Calculated properties

formula; symmetry; method; remark; result
CuO6Sc3; P-1; LDA+U; doubtful; hole mass (harmonic mean over directions) 1.129 m_e
GaLiO4Zn2; I-42m; TASK; -; hole mass (harmonic mean over directions) 1.032 m_e
Cs2InO4Tl; P2/m; r2SCAN; doubtful; hole mass (harmonic mean over directions) 1.147 m_e
GaLiMgO3; Imm2; PBEsol; doubtful; hole mass (harmonic mean over directions) 1.556 m_e
Ga4S4SeTe; Imm2; r2SCAN; doubtful; hole mass (harmonic mean over directions) 2.073 m_e
Rb2Mg3GeP4; C222; r2SCAN; doubtful; hole mass (harmonic mean over directions) 1.011 m_e
BiBr6Li2Rb; R-3; PBEsol; -; "hole mass (harmonic mean over directions) 1.819 m_e; shear modulus (Hill average) 6.49 GPa; Young's modulus (Hill average) 16.59 GPa; elastic constant C11 27.43 GPa; elastic constant C12 8.91 GPa; elastic constant C13 6.11 GPa"
Au5F8La; I-4m2; PBEsol; -; hole mass (harmonic mean over directions) 1.423 m_e